First-principles data

Task: estimate the r2SCAN+rVV10 result for PtRbCsSe2 [Imm2].
Answer: distance to the convex hull 8 meV/atom, atomisation energy per atom 3.69 eV/atom, ρ_calc 6.27 g/cm³ and formation energy per atom including spin-orbit coupling -1.049 eV/atom

Task: estimate the r2SCAN+rVV10 result for C8H6ClN3O2S4 [P-1].
Answer: distance to the convex hull 363 meV/atom, atomisation energy per atom 4.61 eV/atom and ρ_calc 1.79 g/cm³